DFT results

DD-RSH-CAM gives a F_S center in AgCuCdSiS₄ [I-4] a (+1/0) defect level above the top of the valence band of 2.24 eV, a (+1/0) defect level below the bottom of the conduction band of 0.48 eV, a (0/-1) defect level above the top of the valence band of 2.56 eV and a (0/-1) defect level below the bottom of the conduction band of 0.16 eV. r2SCAN with HSE06 band edges predicts that a Ba_Au center in Ba₄AgAuO₆ [Cmcm] (remark: further charges may be stable) has a (0/-1) defect level above the top of the valence band of 1.09 eV and a (0/-1) defect level below the bottom of the conduction band of 1.97 eV. DFT-HSE06 gives a vanadium dopant on an aluminum site in AgAl₃As₂Se₂ [P-4m2] (2f site at (0.5, 0.5, 0.26)) a (0/-1) defect level above the top of the valence band of 1.21 eV and a (0/-1) defect level below the bottom of the conduction band of 0.85 eV. DFT-r2SCAN gives N_O–Nb_Hf in m-HfO₂ (remark: the host may rearrange around N_O–Nb_Hf(+4)) a (+5/+4) defect level above the top of the valence band of 0.10 eV and a (+4/+3) defect level above the top of the valence band of 0.36 eV. r2SCAN+rVV10 with HSE06 band edges gives an Ag_K center in K₃Ag₃As₂ [R-3m] (Wyckoff site 6c, atomic coordinates 0, 0, 0.41) a (0/-1) defect level above the top of the valence band of 1.61 eV and a (0/-1) defect level below the bottom of the conduction band of 0.02 eV. DFT-HSE06 gives a Sc_Be center in α-BeCl₂ a (+1/0) defect level above the top of the valence band of 4.23 eV, a (+1/0) defect level below the bottom of the conduction band of 3.62 eV, a (0/-1) defect level above the top of the valence band of 6.73 eV and a (0/-1) defect level below the bottom of the conduction band of 1.12 eV. PBE0 predicts that Fᵢ–Hᵢ in m-ZrO₂ (remark: F_i–H_i can rearrange into a lower defect) has a (+1/0) defect level above the top of the valence band of 1.32 eV and a (0/-2) defect level above the top of the valence band of 4.75 eV. DD-RSH-CAM gives As on In's site in CuAu-ordered InAlAs2 [P-4m2] (remark: further charges may be stable) a (+2/+1) defect level above the top of the valence band of 0.50 eV, a (+2/+1) defect level below the bottom of the conduction band of 1.17 eV, a (+1/0) defect level above the top of the valence band of 0.89 eV and a (+1/0) defect level below the bottom of the conduction band of 0.78 eV. DFT-HSE06 gives Si_In–Si_In in bixbyite In₂O₃ [Ia-3] a (+3/+2) defect level above the top of the valence band of 0.29 eV and a (+3/+2) defect level below the bottom of the conduction band of 2.32 eV. r2SCAN+rVV10 with HSE06 band edges predicts that a Sb_Al center in In₂AlSb₃ [I-4m2] has a (+2/+1) defect level above the top of the valence band of 0.15 eV, a (+2/+1) defect level below the bottom of the conduction band of 0.78 eV, a (+1/0) defect level above the top of the valence band of 0.55 eV and a (+1/0) defect level below the bottom of the conduction band of 0.39 eV. DFT-r2SCAN gives v_O–Hᵢ in rutile SnO₂ (remark: the atom fills the vacancy) a (+3/+1) defect level above the top of the valence band of 0.85 eV. r2SCAN with HSE06 band edges gives an Oᵢ center in La₂Si₂O₇ [P1] (remark: further charges may be stable) a (+2/+1) defect level above the top of the valence band of 0.48 eV, a (+2/+1) defect level below the bottom of the conduction band of 5.68 eV, a (+1/0) defect level above the top of the valence band of 0.89 eV, a (+1/0) defect level below the bottom of the conduction band of 5.27 eV, a (0/-2) defect level above the top of the valence band of 2.87 eV and a (0/-2) defect level below the bottom of the conduction band of 3.29 eV. r2SCAN with HSE06 band edges gives a Li_Zn center in ZrCuSiAs-type LaZnAsO [P4/nmm] a (0/-1) defect level above the top of the valence band of 0.01 eV and a (0/-1) defect level below the bottom of the conduction band of 1.29 eV. DFT-HSE06 gives a vacancy of Zn next to interstitial H in InGaZnO4 [P2/m] (an ordered alloy) (remark: the host may rearrange around v_Zn–H_i(+1)) a (+1/-1) defect level above the top of the valence band of 0.85 eV and a (+1/-1) defect level below the bottom of the conduction band of 2.14 eV. r2SCAN+rVV10 with HSE06 band edges gives O on Cl's site in C7H6Cl2N4 [P21/c] (site 4e at 0.39 0.1 0.78) a (0/-1) defect level above the top of the valence band of 1.96 eV and a (0/-1) defect level below the bottom of the conduction band of 1.69 eV. r2SCAN+rVV10 with HSE06 band edges predicts that an O_As center in luzonite-type In₀.₂₅Ga₀.₇₅As has a (+1/-1) defect level above the top of the valence band of 0.69 eV and a (+1/-1) defect level below the bottom of the conduction band of 0.31 eV.